According to r²SCAN with HSE06 band edges, Rh on Ga's site in alpha-Ga2O3 (R-3c) (remark: less sure for a partly filled d or f shell; the host's gap may be too narrow) has a transition level ε(2+/+) measured from the VBM of 1.10 eV, a transition level ε(2+/+) measured down from the CBM of 3.54 eV, a transition level ε(+/0) measured from the VBM of 1.92 eV and a transition level ε(+/0) measured down from the CBM of 2.72 eV.
According to DD-r²SCAN, the Mg$_\text{Hf}$–V$_\text{O}$ center in hafnium zirconate (#7) (O position, neighbour shell 2 Hf + 1 Zr averaging 2.11 Å, spin moment 0 μB at q = 0, 1 μB at q = -1) has a transition level ε(0/-) measured from the VBM of 4.78 eV and a transition level ε(0/-) measured down from the CBM of 1.55 eV.
At the hybrid DFT (HSE06) level, As$_\text{i}$ in 4H-carborundum (remark: a lower state may be missing; the guest may have taken a host atom's site; the host's gap may be too narrow; this method missed its lab check) shows a transition level ε(2+/+) measured from the VBM of 1.08 eV, a transition level ε(2+/+) measured down from the CBM of 2.05 eV, a transition level ε(+/0) measured from the VBM of 2.23 eV, a transition level ε(+/0) measured down from the CBM of 0.91 eV and a transition level ε(0/-) measured down from the CBM of 0.61 eV.
According to DD-r²SCAN, Ga on Si's site next to a vacancy of Si in diamond cubic Si (Fd-3m) (in its lowest form at each charge) (remark: the spin is unsure) has a transition level ε(0/-) measured from the VBM of 0.62 eV, a pressure coefficient of ε(0/-1) − E$_V$ of -2 meV/GPa and a shift per unit pressure of the (0/-1) trap depth measured from the conduction band edge, E$_C$ − E$_T$ of -15 meV/GPa.
According to r²SCAN with HSE06 band edges + a hydrogenic model with r²SCAN's band mass, C$_\text{As}$ in Al$_8$As$_7$Sb (#216) (ordered-alloy host, Wyckoff position 24g, coordinated by 4 Al atoms (mean bond length 2.47 Å)) (remark: this method missed its lab check) has a transition level ε(0/-) measured from the VBM of 0.08 eV and a transition level ε(0/-) measured down from the CBM of 1.57 eV.
At the HISS level, Al$_\text{i}$ in alpha-aluminium oxide (M$_{tot}$ = 1 μ_B at q = 0, M$_{tot}$ = 0 μ_B at q = -1, metastable state at q = 0) (remark: this method missed its lab check) shows a transition level ε(0/-) measured from the VBM of 7.82 eV and a transition level ε(0/-) measured down from the CBM of 1.62 eV.
At the DD-RSH-CAM + a hydrogenic model with r²SCAN's band mass level, interstitial Na in MgZn3Se4 (P-43m) (an ordered alloy) (remark: a lower state may be missing; this method missed its lab check) shows a transition level ε(+/0) measured from the VBM of 3.34 eV and a transition level ε(+/0) measured down from the CBM of 0.03 eV.
According to DD-r²SCAN, the F$_\text{O}$–Li$_\text{Be}$ center in wurtzite beryllia (ground-state structure at each charge state q) (remark: not checked against measurements) has a transition level ε(+/0) measured from the VBM of 1.32 eV, a pressure coefficient of ε(+1/0) − E$_V$ of -10 meV/GPa and a shift per unit pressure of the (+1/0) trap depth measured from the conduction band edge, E$_C$ − E$_T$ of 61 meV/GPa.
At the hybrid DFT (HSE06) level, a vacancy of Pt beside an adatom of H in free-standing monolayer 1T-PtSe2 (remark: the same atoms are lower as another defect; such values missed their lab check) shows a transition level ε(+/0) measured from the VBM of 0.81 eV, a transition level ε(+/0) measured down from the CBM of 1.17 eV and an ε(+1/0) − E$_{vac}$ of -5.32 eV.
At the DFT (r2SCAN) level, Ga on Al's site next to Si on Al's site in wurtzite AlN (P63mc) (in its lowest form at each charge) (remark: its two charges lie on unlike sites or axes; not checked against measurements) shows a transition level ε(+/-) measured from the VBM of 4.79 eV, a pressure coefficient of ε(+1/-1) − E$_V$ of 23 meV/GPa and a shift per unit pressure of the (+1/-1) trap depth measured from the conduction band edge, E$_C$ − E$_T$ of 19 meV/GPa.
At the DD-r²SCAN level, Rh$_\text{i}$ in zinc-blende gallium(III) arsenide (ground-state structure at each charge state q) shows a transition level ε(+/0) measured from the VBM of 0.81 eV, a pressure coefficient of ε(+1/0) − E$_V$ of -2 meV/GPa and a shift per unit pressure of the (+1/0) trap depth measured from the conduction band edge, E$_C$ − E$_T$ of 116 meV/GPa.
According to DD-r²SCAN, Ti on Hf's site next to interstitial Li in monoclinic HfO2 (P21/c) (in its lowest form at each charge) (remark: not checked against measurements) has a transition level ε(+/0) measured from the VBM of 3.69 eV, a pressure coefficient of ε(+1/0) − E$_V$ of 14 meV/GPa and a shift per unit pressure of the (+1/0) trap depth measured from the conduction band edge, E$_C$ − E$_T$ of -6 meV/GPa.